## Ta$_{6}$O [No. 12]
r2SCAN results
mean bond length between the O site and its 7 nearest neighbours: 2.346 Å